r2SCAN predicts that a Ga atom (with a share of the trapped electrons; neighbours O at 1.89, 1.93 and 1.98 Å; nearest metal In at 2.60 Å; 2.78 Å from the defect) at interstitial H (charge -1; as a hydroxyl; nearest metals Zn at 2.3 Å, Zn at 2.4 Å, Zn at 2.6 Å, Ga at 2.8 Å and Ga at 3.5 Å) in amorphous phase of In-Ga-Zn-O with 1:2:1 cation stoichiometry (remark: not checked against measurements; a learned potential made the glass; metals trap two of the electrons, and in HSE06 such forms are almost never as stable as charge +1; includes a lasting rearrangement of the glass; without the cell's charged background, about 0.2 eV higher per unit of positive charge; with the core hole its sign may differ) has a Ga 1s XPS binding energy shift (initial-state approximation) referenced to the mean of all Ga sites in the defect-free film of 0.43 eV and a Ga 1s binding energy shift in the initial-state approximation, relative to the same atom without the defect of 0.02 eV. r2SCAN gives a Ga atom (bonded to 5 O; 3.51 Å from the defect) at interstitial H (charge -1; as a hydroxyl; nearest metals Zn at 2.5 Å, Ga at 2.5 Å, Ga at 2.6 Å, Ga at 2.6 Å and Ga at 2.8 Å) in amorphous Ga-Zn oxide (Ga:Zn = 5:1) (remark: not checked against measurements; a learned potential made the glass; metals trap two of the electrons; without the cell's charged background, about 0.2 eV higher per unit of positive charge; with the core hole its sign may differ) a Ga 1s XPS binding energy shift (initial-state approximation) referenced to the mean of all Ga sites in the defect-free film of -0.27 eV and a Ga 1s binding energy shift in the initial-state approximation, relative to the same atom without the defect of -0.13 eV. r2SCAN predicts that a Ga atom (bonded to 4 O; 3.69 Å from the defect) at interstitial H (charge -1; as H on metal; nearest metals In at 1.9 Å, In at 2.0 Å, In at 2.3 Å, Ga at 3.2 Å and In at 3.3 Å) in a-InGaO (In:Ga = 2:1) (remark: not checked against measurements; a learned potential made the glass; usually not the lowest form at this charge; without the cell's charged background, about 0.2 eV higher per unit of positive charge; with the core hole its sign may differ) has a Ga 1s XPS binding energy shift (initial-state approximation) referenced to the mean of all Ga sites in the defect-free film of -0.17 eV and a Ga 1s binding energy shift in the initial-state approximation, relative to the same atom without the defect of -0.13 eV. r2SCAN predicts that a Ga atom (bonded to 4 O; 3.87 Å from the defect) at an O vacancy holding one H (charge +1; as H on metal; the missing O was bonded to 1 Ga and 2 Zn; nearest metals Zn at 1.6 Å, Zn at 1.9 Å, Ga at 2.8 Å, Ga at 3.2 Å and Ga at 3.4 Å) in a-GaZnO (Ga:Zn = 1:1) (remark: not checked against measurements; a learned potential made the glass; includes a lasting rearrangement of the glass; without the cell's charged background, about 0.2 eV higher per unit of positive charge; with the core hole its sign may differ) has a Ga 1s XPS binding energy shift (initial-state approximation) referenced to the mean of all Ga sites in the defect-free film of -0.07 eV and a Ga 1s binding energy shift in the initial-state approximation, relative to the same atom without the defect of -0.09 eV.